First-principles data

compound  symmetry  system  theory  remark  result
MgSc2Sn2  P4/mbm  -  r2SCAN+rVV10  -  cell volume per atom 23.1 Å^3/atom
(111)-oriented cubic Mg₂RuH₆ surface  Fm3̄m, #225  3.8 Å thin film  SCAN  -  E_vac − E_VBM 5.56 eV
Hf6PdIn2  P-62m  Sn substituting for In, 1 in 6  r2SCAN  -  a-axis lattice constant 8.070 angstrom; lattice parameter c 3.400 angstrom; ⟨d⟩ from the doped site to its 11 NNs 3.089 angstrom; relative change in volume per atom -0.124 %
LuSb5TeO12  P1  -  HSE06+D3  -  average distance from Lu to its 3 nearest neighbors 2.166 angstrom
CaNi4Sn6  I-42m  (001) surface, 9.4 Å film  optB88-vdW  doubtful: it includes the strain energy of another functional's geometry  surface formation energy 0.63 J/m²
V2Fe  P-3m1  -  PBEsol  -  compression modulus 243 GPa
monoclinic Nb₁₁ReAl₄  Cc, #9  pair in the far arrangement  r2SCAN  doubtful: the cell, or its vacuum, may be too small for this result  E_int of the pair (< 0 for attraction) -0.058 eV
tetragonal MgGa₂Al₂  I4/mmm, #139  -  r2SCAN  -  formation energy -0.04 eV atom⁻¹
tetragonal CrNbCN  P4/mmm, #123  N-site O (ON), 1/8 substitution  r2SCAN  -  a-axis lattice constant 3.111 angstrom; lattice parameter c 4.265 angstrom; ⟨d⟩ from the doped site to its 6 NNs 2.257 angstrom; relative change in volume per atom 0.372 %
ordered MoS₁.₂₅Se₀.₅Te₀.₂₅  -  Se-site Sb (SbSe) (site 2 of 2) in a sheet, 1/8 substitution  r2SCAN  -  net magnetic moment of the simulation cell (spin only) 1 μB; maximum site-projected spin moment 0.219 μB
cation-ordered rock-salt Li₃NbO₄  -  Li-site Ni (NiLi), 1/12 substitution  r2SCAN  -  ⟨d⟩ from the doped site to its 6 NNs 2.176 angstrom; relative change in volume per atom 0.959 %
(001)-oriented monoclinic CoAgCu surface  C2/m, #12  13.5 Å thin film  HSEsol  doubtful: the cells may be in different spin or electronic states, so their differences needn't come from the stated change  magnetization M 0.65 μB per atom
(101̄0)-oriented hexagonal ZrNiGe surface  P6₃mc, #186  14.1 Å thin film  HSE06  -  mean density of states in a window of roughly ±0.2 eV centred on EF 0.215 states/eV per atom
MnCoB2  Pmc21  (010) surface, 4.0 Å film  r2SCAN  -  mean density of states in a window of roughly ±0.2 eV centred on EF 0.207 states/eV per atom; maximum site-projected spin moment 3.559 μB
La2MnPt4Si3  P-4m2  Co substituting for Mn, 1 in 4  BEEF-vdW  not the ground state; doubtful: it includes the strain energy of another functional's geometry  ΔE_sub 0.23 eV
CaY6Se8  Fm-3m  -  r2SCAN  -  mean density of states in a window of roughly ±0.4 eV centred on EF 0.262 states/eV per atom